{"compound": "ordered GaAs₀.₄Sb₀.₆", "space_group": "R3m, rhombohedral", "system": "biaxial ε_∥ = +1%, (0001) plane", "method": "GGA-PBEsol", "ΔE vs. the undeformed cell [meV per atom]": 1.847, "half-trace of the in-plane stress tensor (compression negative) [GPa]": 1.206}
{"compound": "RuPd₄AlI₂", "system": "2D sheet, strained +3% along both in-plane axes", "method": "CHGNet 0.3.0 (machine-learned potential)", "ΔE vs. the undeformed cell [meV per atom]": 7.900, "average in-plane stress σ_2D (+ tensile, − compressive) [N/m]": 1.677}
{"compound": "ordered Si₀.₅Ge₀.₅", "space_group": "Cm, monoclinic", "system": "biaxial ε_∥ = +1.6%, (010) plane", "method": "MACE-MPA-0 (machine-learned potential)", "ΔE vs. the undeformed cell [meV per atom]": 5.460, "half-trace of the in-plane stress tensor (compression negative) [GPa]": 2.452}
{"compound": "ZrTiSn₂S₈", "system": "2D sheet, strained -3% along both in-plane axes", "method": "GGA-PBE", "ΔE vs. the undeformed cell [meV per atom]": 20.53, "average in-plane stress σ_2D (+ tensile, − compressive) [N/m]": -2.795}
{"compound": "potassium hexachlorotantalate(IV) (K₂TaCl₆)", "space_group": "Fm3̄m, cubic", "system": "under uniaxial strain of +1% in the [110] direction", "method": "PET-MAD-S 1.6 (machine-learned potential)", "ΔE vs. the undeformed cell [meV per atom]": 0.199, "longitudinal stress in uniaxial tension (+) or compression (−) [GPa]": 0.224}
{"compound": "Cd₅SSe₂Te₂", "space_group": "R3m, rhombohedral", "system": "uniaxially strained by +1% along [0001], zero transverse strain", "method": "Stillinger-Weber (force field)", "ΔE vs. the undeformed cell [meV per atom]": 0.843, "longitudinal stress in uniaxial tension (+) or compression (−) [GPa]": 0.910}
{"compound": "CuZnS₂", "space_group": "P4̄m2, tetragonal", "system": "biaxial ε_∥ = -1%, (110) plane", "method": "SevenNet-l3i5 (machine-learned potential)", "ΔE vs. the undeformed cell [meV per atom]": 0.619, "half-trace of the in-plane stress tensor (compression negative) [GPa]": -0.525}
{"compound": "LaTaO4", "space_group": "Cmc21", "system": "+3.6% biaxial strain in the (001) plane", "method": "PET-OMAD-S+D3(BJ) (machine-learned potential)", "ΔE vs. the undeformed cell [meV per atom]": 26.33, "half-trace of the in-plane stress tensor (compression negative) [GPa]": 7.715}
{"compound": "gallium monophosphide (GaP)", "space_group": "R3̄m, rhombohedral", "system": "biaxial ε_∥ = +1.2%, (0001) plane", "method": "GFN1-xTB (tight binding)", "ΔE vs. the undeformed cell [meV per atom]": 2.331, "half-trace of the in-plane stress tensor (compression negative) [GPa]": 1.245}
{"compound": "BiSbAs₂O₈", "space_group": "Pm, monoclinic", "system": "under uniaxial strain of +2% in the [001] direction", "method": "rVV10", "ΔE vs. the undeformed cell [meV per atom]": 0.873, "longitudinal stress in uniaxial tension (+) or compression (−) [GPa]": 0.935}
{"compound": "Pt₃Ni₄Ge₃Si", "space_group": "P3m1, trigonal", "system": "biaxial ε_∥ = +1.6%, (0001) plane", "method": "MACE-MPA-0 (machine-learned potential)", "ΔE vs. the undeformed cell [meV per atom]": 2.260, "half-trace of the in-plane stress tensor (compression negative) [GPa]": 1.624}
{"compound": "Ga6N5P", "space_group": "Cm", "system": "+3% uniaxial strain along [010]", "method": "GFN1-xTB (tight binding)", "ΔE vs. the undeformed cell [meV per atom]": 5.071, "longitudinal stress in uniaxial tension (+) or compression (−) [GPa]": 3.725}
{"compound": "NaBaZrBiO₆", "space_group": "F4̄3m, cubic", "system": "biaxial ε_∥ = -1.2%, (001) plane", "method": "PET-MAD-S 1.6+D3(BJ) (machine-learned potential)", "ΔE vs. the undeformed cell [meV per atom]": 4.902, "half-trace of the in-plane stress tensor (compression negative) [GPa]": -4.601}
{"compound": "Sn₂PO₄Cl", "space_group": "Ama2, orthorhombic", "system": "biaxial ε_∥ = +1.6%, (001) plane", "method": "PET-OMAD-S (machine-learned potential)", "ΔE vs. the undeformed cell [meV per atom]": 2.221, "half-trace of the in-plane stress tensor (compression negative) [GPa]": 1.259}
{"compound": "BiSb3Se2Te4", "system": "sheet, +0.8% uniaxial strain in its plane, at right angles to a shortest lattice vector", "method": "GGA-PBE", "ΔE vs. the undeformed cell [meV per atom]": 0.404, "in-plane uniaxial stress (+ tensile, − compressive) [N/m]": 0.504}
{"compound": "anhydrite (anhydrous calcium sulfate)", "system": "biaxial ε_∥ = -0.5%, (100) plane", "method": "PET-OMAD-S (machine-learned potential)", "ΔE vs. the undeformed cell [meV per atom]": 0.345, "half-trace of the in-plane stress tensor (compression negative) [GPa]": -0.875}
{"compound": "tetragonal strontium titanium oxide", "space_group": "I4/mcm, tetragonal", "system": "biaxial ε_∥ = -3.6%, (001) plane", "method": "GGA-PBE", "ΔE vs. the undeformed cell [meV per atom]": 32.30, "half-trace of the in-plane stress tensor (compression negative) [GPa]": -11.92}
{"compound": "B2 CoFe", "space_group": "Pm-3m", "system": "+2.4% uniaxial strain along [001]", "method": "MEAM (force field)", "ΔE vs. the undeformed cell [meV per atom]": 1.583, "longitudinal stress in uniaxial tension (+) or compression (−) [GPa]": 1.742}
{"compound": "Cu₅NiSn₂", "space_group": "Pm, monoclinic", "system": "uniaxially strained by +1.6% along [001], zero transverse strain", "method": "PET-OMat-S (machine-learned potential)", "ΔE vs. the undeformed cell [meV per atom]": 1.764, "longitudinal stress in uniaxial tension (+) or compression (−) [GPa]": 2.429}
{"compound": "ordered Mg₀.₅Zn₀.₅Se", "space_group": "P3m1, trigonal", "system": "under uniaxial strain of +1.5% in the [0001] direction", "method": "GGA-PBEsol", "ΔE vs. the undeformed cell [meV per atom]": 1.215, "longitudinal stress in uniaxial tension (+) or compression (−) [GPa]": 1.130}
{"compound": "PbGe₂Se₃", "space_group": "P3̄m1, trigonal", "system": "+1.6% equibiaxial strain in (0001), other strain components zero", "method": "GGA-PBE", "ΔE vs. the undeformed cell [meV per atom]": 4.395, "half-trace of the in-plane stress tensor (compression negative) [GPa]": 1.796}
{"compound": "InGaPSb", "space_group": "Pmm2", "system": "+2.4% biaxial strain in the (100) plane", "method": "vdW-DF-cx", "ΔE vs. the undeformed cell [meV per atom]": 11.19, "half-trace of the in-plane stress tensor (compression negative) [GPa]": 2.634}
{"compound": "orthorhombic tridymite (silicon(IV) oxide)", "space_group": "C222₁, orthorhombic", "system": "biaxial ε_∥ = +2%, (001) plane", "method": "Vashishta (force field)", "ΔE vs. the undeformed cell [meV per atom]": 2.278, "half-trace of the in-plane stress tensor (compression negative) [GPa]": 1.216}
{"compound": "lisitsynite (KBSi₂O₆)", "system": "under uniaxial strain of +1.5% in the [001] direction", "method": "r²SCAN", "ΔE vs. the undeformed cell [meV per atom]": 1.263, "longitudinal stress in uniaxial tension (+) or compression (−) [GPa]": 2.217}